DFT results

## 3C-GaP, V_{Ga}⁰, supercell size: 32 atoms, chemical potential limit: P-rich
GGA-PBE results
remark: doubtful: it includes the strain energy of another functional's geometry
E_form: 3.39 eV

## PbTiO₃ (space group P4mm), V_{Ti}⁰, relative to the pure elements, supercell of 30 atoms
GGA-PBE results
remark: doubtful: it includes the strain energy of another functional's geometry
E_form: 11.67 eV

## CsAgF₃ (space group I4/mcm), V_{Cs}⁰, relative to the pure elements, supercell of 30 atoms
GGA-PBEsol results
E_form: 4.93 eV

## Ti₂WSi₆ (space group C222), V_{W}⁰, relative to the pure elements, supercell of 36 atoms
MACE-MPA-0 (machine-learned potential) results
E_form: 3.42 eV